Simulation summary

DFT-LDA run on L10 PdAg finished: bulk modulus = 177 GPa
MACE-MPA-0 (machine-learned potential) run on ordered MgS₀.₇₅Te₀.₁₂₅Se₀.₁₂₅ (Pm) finished: bulk modulus = 49 GPa
DFT (PBE) run on ordered LiTa₀.₅Nb₀.₅O₃ (R3) finished: bulk modulus = 111 GPa
DFT (PBEsol) run on Cs₃BrI₂ (Cmmm) finished: bulk modulus = 14 GPa
PET-OMat-S (machine-learned potential) run on Zr₃CN₂ (I4/mmm) finished: bulk modulus = 232 GPa
DFT-LDA run on Sc3Ga2N5 (C2/m) finished: bulk modulus = 226 GPa
SevenNet-0 (machine-learned potential) run on AuFeSe2 (R3m) finished: bulk modulus = 36 GPa
PBE+D3(BJ) run on CdCaI₄ (P2/m) finished: bulk modulus = 15 GPa
DFT (PBEsol) run on PtHfSi₂ (Pmn2₁) finished: bulk modulus = 180 GPa
SevenNet-l3i5 (machine-learned potential) run on Sn₂HfGeO₈ (P2/m) finished: bulk modulus = 189 GPa
SevenNet-l3i5 (machine-learned potential) run on VNb₂TaP₄ (Cm) finished: bulk modulus = 195 GPa
PET-MAD-S 1.6 (machine-learned potential) run on IrPtGe2 (Pmc21) finished: bulk modulus = 143 GPa
PET-MAD-S 1.6 (machine-learned potential) run on AlIn5P2As3Sb (P1) finished: bulk modulus = 58 GPa
MACE-MPA-0 (machine-learned potential) run on ordered MgS₀.₇₅Te₀.₂₅ (Pm) finished: bulk modulus = 47 GPa
PET-OMat-S (machine-learned potential) run on LiCo3Fe3Si2Ge2 (R3m) finished: bulk modulus = 158 GPa
MACE-MPA-0 (machine-learned potential) run on PtFeGeSi (P2₁) finished: bulk modulus = 112 GPa
PET-OMat-S (machine-learned potential) run on Sn₃AuPtGe₅ (P1) finished: bulk modulus = 61 GPa
PET-OMAD-S (machine-learned potential) run on PbSn₂Si₃Ge₆ (Cm) finished: bulk modulus = 58 GPa
MACE-MPA-0 (machine-learned potential) run on FeRuBi₂O₆ (R3) finished: bulk modulus = 77 GPa
PET-OMAD-S (machine-learned potential) run on ordered In₀.₄Ga₀.₄Al₀.₂P₀.₄As₀.₆ (Cm) finished: bulk modulus = 65 GPa
DFT (PBE) run on diamond-cubic Ge (Fd-3m) finished: bulk modulus = 59 GPa [experiment: bulk modulus = 77 GPa (experimental reference value)]
PET-MAD-S 1.6 (machine-learned potential) run on Zr₂HfN₃ (P3̄m1) finished: bulk modulus = 212 GPa
PET-OMat-S (machine-learned potential) run on AlGa₅P₃Sb₃ (P3m1) finished: bulk modulus = 56 GPa
MACE-MPA-0+D3(BJ) (machine-learned potential) run on ordered InTe₀.₅Se₀.₅ (R3m) finished: bulk modulus = 25 GPa
WC run on Sn₄Cu (Ccce) finished: bulk modulus = 61 GPa
DFT (PBEsol) run on ordered In₀.₄Ga₀.₆As (Cm) finished: bulk modulus = 63 GPa
PBE+D3(BJ) run on Bi4Te5Se (R3m) finished: bulk modulus = 38 GPa
PET-OMat-S (machine-learned potential) run on ordered Hf₀.₅Zr₀.₅N (Pmmn) finished: bulk modulus = 237 GPa
EAM (force field) run on TaW (Pm-3m) finished: bulk modulus = 243 GPa
SevenNet-l3i5 (machine-learned potential) run on CdZn3S3O (Amm2) finished: bulk modulus = 62 GPa
SevenNet-0 (machine-learned potential) run on Ni₉PtMn₂ (Cmmm) finished: bulk modulus = 192 GPa
rigid-ion Morse (force field) run on ScAlO3 (R3c) finished: bulk modulus = 211 GPa [experiment: ScAlO3 (GdFeO3-type perovskite, Pnma): bulk modulus = 218 GPa (isothermal, from high-pressure compression)]